Compound, Space group, Case, Method, Remark, Result
Ti4NO, I4_1md, -, DFT (r2SCAN), -, cell volume per atom 12 Å^3/atom
Ba3SiO, Imma, -, DFT (r2SCAN), -, unit-cell parameter a 7.561 angstrom; b-axis length 10.78 angstrom; lattice constant c 7.575 angstrom
(100) Ti5WGe2Si2 surface, Cmmm, film thickness 7.1 Å, DFT-PBEsol, -, work function φ 3.9 eV
(11-20) Hf3ZrCN2 surface, R3m, film thickness 6.4 Å, DFT (LDA), doubtful: it includes the strain energy of another functional's geometry, surface energy per unit area 3.0 J m⁻²
(110) Nb2Mo3 surface, P4/mmm, film thickness 4.5 Å, DFT (r2SCAN), -, average nearest-neighbour interatomic distance 2.597 angstrom; distance between the top and bottom atomic planes of the slab 2.164 angstrom; minimum interatomic distance 2.509 angstrom
MnCo3Al2, P-3m1, -, HISS, -, electronic DOS in a window of about ±0.4 eV centered on the Fermi energy 0.457 states/eV per atom; DOS spin polarization near EF -51.06 %; largest atomic spin magnetic moment 3.774 μ_B
Ti3Zn2O, P4_132, "Ga_Zn center, 1/8 substitution", DFT (r2SCAN), -, electronic DOS in a window of about ±0.4 eV centered on the Fermi energy 0.785 states/eV per atom
In5Ga2P7, R3m, "Al_Ga center (site 2 of 2), 1/6 substitution", DFT (r2SCAN), -, unit-cell parameter a 4.085 angstrom; lattice constant c 70.28 angstrom; average nearest-neighbor distance at the 4-coordinate dopant site 2.436 angstrom; per-atom volume change ΔV/V0 0.009 %
Cd3Zn2Te5, I-4m2, "neutral Zn_Te center (site 3 of 3), relative to the pure elements, supercell of 30 atoms", PET-OMat-S (machine-learned potential), -, defect formation enthalpy ΔHf 2.9 eV
(10-10) Mg2Ni3In surface, P6_3/mmc, film thickness 8.8 Å, r2SCAN+rVV10, doubtful: it includes the strain energy of another functional's geometry, surface energy per unit area 1.7 J m⁻²
TaAu5, C2/m, -, DFT (r2SCAN), -, E_f 0.0 eV/atom
ScPdAuAg, I-4m2, "(100) surface, 4.0 Å film", r2SCAN+D3(BJ), -, surface energy per unit area 1.7 J m⁻²
SrCaHf2O6, Imm2, "In_Hf center, 1/6 substitution", DFT (r2SCAN), -, total spin moment per cell 1 μ_B; largest atomic spin magnetic moment 0.143 μ_B
AlGeO3, P-31m, "(11-20) surface, 9.7 Å film", DFT-PBEsol, -, theoretical energy gap 2.2 eV
NiAgCu2In2, P3m1, "(11-20) surface, 6.6 Å film", DFT (r2SCAN), doubtful, electronic DOS in a window of about ±0.2 eV centered on the Fermi energy 0.437 states/eV per atom
cubic KO₃Ta, -, "Ti on the K site, 1/8 substitution", mTASK, "doubtful: the moment doesn't fit the electron count, so bands are partly filled on this k-mesh", total spin moment per cell 1.889 μ_B; largest atomic spin magnetic moment 1.629 μ_B